Within rev-vdW-DF2, the reaction Ru(PhEt)(chd)* → Ru(cyclo[CH2CHCHCHCHCH])(PhEt)* + H* on Ru(0001) precovered with 5.0 H per nm² (1.59 nm² cell, PhEt: ethylbenzene, chd: 1,3-cyclohexadiene) (remark: the search may have missed a lower arrangement of the layer) is found to have a C-H distance in the transition state (breaking bond) of 1.58 Å, a magnitude of the transition state's imaginary frequency (rigid slab) of 873 cm-1, a net Bader charge on the adsorbate in the transition state of -0.03 e and a zero-point correction to the forward barrier of -0.15 eV. the reaction Mo(CH2CHCH2)Cp(CO)2* → Mo(CH2CHCH)Cp(CO)2* + H* on Mo(110) precovered with 4.6 H per nm² (1.75 nm² cell) was studied in rev-vdW-DF2, where its C-H distance in the transition state (breaking bond) equals 1.62 Å, its magnitude of the transition state's imaginary frequency (rigid slab) equals 954 cm-1, its net Bader charge on the adsorbate in the transition state equals -2.96 e and its zero-point correction to the forward barrier equals -0.14 eV. Within rev-vdW-DF2, the reaction CHCHCHCCHCHO* + O* → CHCHCHCCHCO* + OH* on Ir(111) is found to have a C-H distance in the transition state (breaking bond) of 1.50 Å, a H-O distance in the transition state (forming bond) of 1.12 Å, a magnitude of the transition state's imaginary frequency (rigid slab) of 838 cm-1, a net Bader charge on the adsorbate in the transition state of -1.34 e and a zero-point correction to the forward barrier of -0.17 eV. the elementary step cyclo[CCCH2CH2CHCHCHCH2]* + O* -> cyclo[CCCH2CH2CCHCHCH2]* + OH* on the Rh(211) surface was studied in rev-vdW-DF2, where its C-H distance in the transition state (breaking bond) equals 1.37 Å, its H-O distance in the transition state (forming bond) equals 1.19 Å, its magnitude of the transition state's imaginary frequency (rigid slab) equals 1357 cm-1, its net Bader charge on the adsorbate in the transition state equals -0.95 e and its zero-point correction to the forward barrier equals -0.19 eV.